First-principles data

According to PBE0, Ta on Zr's site next to interstitial O in monoclinic ZrO2 in P21/c (remark: Ta_Zr–O_i(-2) is lower with its parts further apart) has a pairing energy for (Ta(Zr)-O(i))′′ from Ta(Zr)× + O(i)′′ (positive = bound) of 0.07 eV.
At the r2SCAN meta-GGA level, the Ba-N pair (Ba(Hf)–N(O)) in monoclinic hafnium dioxide (remark: the host may rearrange around Ba_Hf(0)) shows a pairing energy for (Ba(Hf)-N(O))•• from Ba(Hf)× + N(O)•• (positive = bound) of 3.07 eV.